[r²SCAN+rVV10] rubidium barium silver telluride (RbBaAg2Te4) (I4mm): Fermi-level DOS including spin-orbit effects = 0.18 per eV per atom
[r2SCAN] La5Sn13 (Immm): Fermi-level DOS including spin-orbit effects = 0.38 per eV per atom
[r2SCAN] intermetallic Hf3Zr3VBi2 (P-62m): Fermi-level DOS including spin-orbit effects = 0.71 per eV per atom
[r²SCAN+U] CoRuIr2O8 (Cmmm): Fermi-level DOS including spin-orbit effects = 0.32 per eV per atom
[r2SCAN] CaAlTeO6 (P-31c): Fermi-level DOS including spin-orbit effects = 0.54 per eV per atom
[r²SCAN+rVV10] SrSbF (P2_1/m): Fermi-level DOS including spin-orbit effects = 0.13 per eV per atom
[r2SCAN] yttrium nickel iridium germanide (YNiIrGe2) (I-4m2): Fermi-level DOS including spin-orbit effects = 0.38 per eV per atom
[r2SCAN] gold tin antimonide (Au3SnSb2) (I4/mmm): Fermi-level DOS including spin-orbit effects = 0.35 per eV per atom
[r2SCAN] NiPd12Pt3 (P4/mmm): Fermi-level DOS including spin-orbit effects = 1.36 per eV per atom
[r2SCAN] lanthanum gallium tin oxide (La4GaSnO) (Cmcm): Fermi-level DOS including spin-orbit effects = 0.73 per eV per atom
[r2SCAN] intermetallic ScHfZnIn (P4mm): Fermi-level DOS including spin-orbit effects = 0.46 per eV per atom
[r2SCAN] intermetallic La3Pd2Au9 (Immm): Fermi-level DOS including spin-orbit effects = 0.34 per eV per atom
[r2SCAN] ScHfCoSi2 (C2/m): Fermi-level DOS including spin-orbit effects = 0.41 per eV per atom, E_coh with spin-orbit coupling = 5.62 eV atom⁻¹
[r2SCAN] Ta4VMn5 (P4/mmm): Fermi-level DOS including spin-orbit effects = 0.39 per eV per atom, E_coh with spin-orbit coupling = 5.20 eV atom⁻¹
[r2SCAN] La6Sn2Si (Amm2): Fermi-level DOS including spin-orbit effects = 0.69 per eV per atom
[r2SCAN] In6SbO12 (R-3): Fermi-level DOS including spin-orbit effects = 0.41 per eV per atom
[r2SCAN] HfTi3Sb2As2 (P3m1): Fermi-level DOS including spin-orbit effects = 0.37 per eV per atom
[r2SCAN] intermetallic Y12Co5Bi (Immm): Fermi-level DOS including spin-orbit effects = 0.53 per eV per atom
[r2SCAN] intermetallic NbPdAu (I4mm): Fermi-level DOS including spin-orbit effects = 0.72 per eV per atom
[r2SCAN] Sc4Zn3Sn (R-3m): Fermi-level DOS including spin-orbit effects = 0.67 per eV per atom
[r2SCAN] lanthanum nickel platinum phosphide (La2Ni3PtP4) (P-4m2): Fermi-level DOS including spin-orbit effects = 0.39 per eV per atom, E_coh with spin-orbit coupling = 5.08 eV atom⁻¹
[r2SCAN] intermetallic BaHfAu2Ga2 (P-6m2): Fermi-level DOS including spin-orbit effects = 0.51 per eV per atom
[r2SCAN] intermetallic VRh2Pt3 (Fddd): Fermi-level DOS including spin-orbit effects = 1.03 per eV per atom, E_coh with spin-orbit coupling = 5.43 eV atom⁻¹
[r2SCAN] intermetallic La3Pt2AgIn3 (P-62m): Fermi-level DOS including spin-orbit effects = 0.47 per eV per atom